| compound | space group | theory | ΔHf [eV per atom] |
|---|---|---|---|
| Ba20OTe19 | No. 2 | r2SCAN | -2.12 |
| ZrTi7N8 | No. 225 | r2SCAN | -1.91 |